Computed values

According to rev-vdW-DF2, an ordered monolayer of the silanetriol C4H12O3Si (O-H* + R-Si(OH)3 → O-Si(OH)2R* + H2O, R = butyl) on hydroxylated wurtzite ZnO(0001), with 5.6 bridging OH per nm² (3.7 molecules/nm², 2 per cell) (remark: this kind of calculation missed its lab check; the polar slab has an unscreened field; such tilts were far too large; the silanes aren't cross-linked; protons moved, so the layer isn't quite the equation's product; includes a rearrangement of the surface) has an average angle between the molecular tails and the surface normal of 60 deg. At the rev-vdW-DF2 level, an ordered monolayer of the phosphonic acid C12H27O3P (R-PO(OH)2 → RPO3H* + H*, R = dodecyl, H* on a surface anion) on clean AlN(10-10) surface (2.59 molecules/nm², 2 per cell) (remark: this kind of calculation missed its lab check; such tilts were far too large; protons moved, so the layer isn't quite the equation's product) shows an average angle between the molecular tails and the surface normal of 62.5 deg. At the rev-vdW-DF2 level, an ordered monolayer of the phosphonic acid C4H11O3P (R-PO(OH)2 → RPO3H* + ½ H2, R = butyl) on bare NiAl(110) (3.46 molecules per nm², 2 per cell) (remark: this kind of calculation missed its lab check; such tilts were far too large) shows an average angle between the molecular tails and the surface normal of 47 deg. At the rev-vdW-DF2 level, an ordered monolayer of the phosphonic acid C6H7O3P (R-PO(OH)2 → RPO3* + H2, R = phenyl) on clean iridium (111) surface (4.49 molecules/nm², 2 per cell) (remark: this kind of calculation missed its lab check; such tilts were far too large) shows an average angle between the molecular tails and the surface normal of 2 deg. According to rev-vdW-DF2, an ordered monolayer of the phosphonic acid C6H2F5O3P (R-PO(OH)2 → RPO3H* + ½ H2, R = pentafluorophenyl) on clean tungsten (110) surface (4.04 molecules/nm², 2 per cell) (remark: this kind of calculation missed its lab check; such tilts were far too large) has an average angle between the molecular tails and the surface normal of 6.5 deg. According to rev-vdW-DF2, an ordered monolayer of the amine C6H7N (R-NH2 → RNH2*, R = phenyl) on bare Ta(110) (5.21 molecules per nm², 2 per cell) (remark: this kind of calculation missed its lab check; such tilts were far too large; not every molecule is bonded to the surface) has an average angle between the molecular tails and the surface normal of 35 deg. According to rev-vdW-DF2, an ordered monolayer of the phosphonic acid C18H39O3P (R-PO(OH)2 → RPO3* + H2, R = octadecyl) on clean rhodium (111) surface (4.6 molecules/nm², 2 per cell) (remark: this kind of calculation missed its lab check; such tilts were far too large) has an average angle between the molecular tails and the surface normal of 39.5 deg. According to rev-vdW-DF2, an ordered monolayer of the thiol C6H6S (R-SH → RS* + ½ H2, R = phenyl) on bare Ru(0001) (3.97 molecules per nm², 2 per cell) (remark: this kind of calculation missed its lab check; such tilts were far too large; a ring has leant over, and binds through its carbons) has an average angle between the molecular tails and the surface normal of 43.5 deg. According to rev-vdW-DF2, an ordered monolayer of the thiol C7H8S (R-SH → RS* + H*, R = benzyl, H* on a surface anion) on pristine (001) facet of monoclinic-phase HfO2 (2.53 molecules/nm², 2 per cell) (remark: this kind of calculation missed its lab check; such tilts were far too large; includes a rearrangement of the surface) has an average angle between the molecular tails and the surface normal of 65 deg.